{"compound": "Pt2CuGa", "space_group": "I4/mmm", "system": "(100) surface, 7.9 Å film", "method": "HISS+SOC", "remark": "doubtful: it includes the strain energy of another functional's geometry", "surface energy σ [J/m2]": 1.91}
{"compound": "HgSe", "space_group": "Pmn21", "system": "(110) surface, 7.8 Å film", "method": "HSE06 hybrid DFT", "remark": "doubtful: it includes the strain energy of another functional's geometry", "surface energy σ [J/m2]": -0.05}
{"compound": "(11-20) Sc2InSe surface", "space_group": "R-3m", "system": "film 5.4 angstroms in thickness", "method": "DFT (PBEsol)", "surface energy σ [J/m2]": 1.12}
{"compound": "(100) K2MgGeSe4 surface", "space_group": "I-42m", "system": "film 11.9 angstroms in thickness", "method": "PBEsol+D3(BJ)", "remark": "doubtful: it includes the strain energy of another functional's geometry", "surface energy σ [J/m2]": 0.46}
{"compound": "(110) gallium vanadate surface", "space_group": "Cmcm", "system": "film 4.6 angstroms in thickness", "method": "r2SCAN+rVV10", "surface energy σ [J/m2]": 0.91}
{"compound": "TaNb2Mo5", "space_group": "I4/mmm", "system": "(100) surface, 6.7 Å film", "method": "HSE06 hybrid DFT", "remark": "doubtful: it includes the strain energy of another functional's geometry", "surface energy σ [J/m2]": 3.18}
{"compound": "(100) Ag2AlBO4 surface", "space_group": "I-4", "system": "film 7.2 angstroms in thickness", "method": "r2SCAN+rVV10", "surface energy σ [J/m2]": 1.80}
{"compound": "(001) CoNiSi2 surface", "space_group": "P2_1", "system": "film 13.3 angstroms in thickness", "method": "r2SCAN meta-GGA", "surface energy σ [J/m2]": 1.37}
{"compound": "(100) Pd4Sn surface", "space_group": "Fdd2", "system": "film 9.6 angstroms in thickness", "method": "HSE06 hybrid DFT", "remark": "doubtful: it includes the strain energy of another functional's geometry", "surface energy σ [J/m2]": 1.01}
{"compound": "(10-10) LaPdIn surface", "space_group": "P-62m", "system": "film 6.6 angstroms in thickness", "method": "r2SCAN+SOC", "remark": "doubtful: it includes the strain energy of another functional's geometry", "surface energy σ [J/m2]": 1.11}
{"compound": "CaRu4Ge6", "space_group": "I-42m", "system": "(100) surface, 9.7 Å film", "method": "DFT (PBEsol)", "surface energy σ [J/m2]": 1.95}
{"compound": "(110) TiRuFeAl surface", "space_group": "F-43m", "system": "film 8.4 angstroms in thickness", "method": "DFT (PBEsol)", "surface energy σ [J/m2]": 2.60}
{"compound": "(10-10) Ag5Cu4 surface", "space_group": "P31m", "system": "film 12.4 angstroms in thickness", "method": "r2SCAN meta-GGA", "surface energy σ [J/m2]": 1.13}
{"compound": "(11-20) Hf2ZrSiC4 surface", "space_group": "P3m1", "system": "film 8.7 angstroms in thickness", "method": "r2SCAN+SOC", "remark": "doubtful: it includes the strain energy of another functional's geometry", "surface energy σ [J/m2]": 1.76}
{"compound": "(110) Rh3Cu7 surface", "space_group": "C2/m", "system": "film 7.0 angstroms in thickness", "method": "r2SCAN meta-GGA", "surface energy σ [J/m2]": 2.04}
{"compound": "(11-20) CsMnBiCl6 surface", "space_group": "P312", "system": "film 3.4 angstroms in thickness", "method": "HSE06 hybrid DFT", "surface energy σ [J/m2]": 0.15}
{"compound": "(111) L12 NbRh3 surface", "system": "film 8.9 angstroms in thickness", "method": "SevenNet-l3i5 (machine-learned potential)", "surface energy σ [J/m2]": 1.65}
{"compound": "(010) SrZn2InGa surface", "space_group": "Imm2", "system": "film 8.7 angstroms in thickness", "method": "r2SCAN meta-GGA", "surface energy σ [J/m2]": 0.88}
{"compound": "rock-salt GaN", "space_group": "Fm-3m", "system": "(110) surface, 13.4 Å film", "method": "r2SCAN+D3(BJ)", "remark": "doubtful: it includes the strain energy of another functional's geometry", "surface energy σ [J/m2]": 2.54}
{"compound": "(10-10) Rb2AuCl surface", "space_group": "R-3m", "system": "film 6.8 angstroms in thickness", "method": "r2SCAN+D3(BJ)", "surface energy σ [J/m2]": 0.39}
{"compound": "(100) BaZn2AsSb surface", "space_group": "P4/nmm", "system": "film 7.3 angstroms in thickness", "method": "DFT (PBEsol)", "surface energy σ [J/m2]": 0.53}
{"compound": "(100) MgAg2Cu surface", "space_group": "I4/mmm", "system": "film 10.0 angstroms in thickness", "method": "DFT (PBEsol)", "surface energy σ [J/m2]": 1.18}
{"compound": "Ti3MoIr2", "space_group": "Cmmm", "system": "(100) surface, 6.5 Å film", "method": "PET-OMat-S (machine-learned potential)", "surface energy σ [J/m2]": 2.40}
{"compound": "ThP2S6", "space_group": "P42/m", "system": "(101) surface, 11.3 Å film", "method": "TM", "remark": "doubtful: it includes the strain energy of another functional's geometry", "surface energy σ [J/m2]": 0.34}